First-principles data

We ran r²SCAN on Ti3C2 [P-3m1] and found that its ρ_calc is 4.61 g cm⁻³, its cohesive energy per atom is 6.70 eV atom⁻¹ and its DOS at E_F is 0.59 per eV per atom.
We ran r2SCAN+U on Sr16V7SiO32 [P-1, No. 2] and found that its ρ_calc is 5.21 g cm⁻³ and its signed distance to the hull of all other phases (positive above) is 25 meV atom⁻¹.